DFT results

LaCo2Ge2 in I4/mmm by GGA-PBEsol -> average DOS within approximately ±0.2 eV of the Fermi level 0.875 states/eV per atom, isotropically averaged Drude plasma energy 3.834 eV, unscreened plasma energy in the basal plane 3.005 eV, ħω_p,c 5.102 eV, ρ_0λ averaged over transport directions 13.75 10⁻¹⁶ Ω m², in-plane ρλ product 19.26 10⁻¹⁶ Ω m²
cooperite (platinum(II) sulfide), -1% [100] uniaxial strain by PBEsol0+SOC (remark: without LO-TO splitting) -> highest-frequency Γ mode without LO–TO splitting 496 cm^-1
rock-salt titanium nitride by GGA-PBEsol -> formation enthalpy -1.95 eV/atom; vs observed: formation enthalpy -338 kJ/mol (rock-salt (B1), 293 K)
InBNAs in R3m by HISS (remark: doubtful) -> theoretical direct gap E_g,dir 0.541 eV